Calculated properties

Within r2SCAN+rVV10, TlAlF6 (R-3) is found to have a net moment of 0.00 μB/atom.
Within DFT (r2SCAN), a (101)-oriented surface of K2NiF4-type Sr2HfO4 is found to have a surface energy of 1.11 J/m2.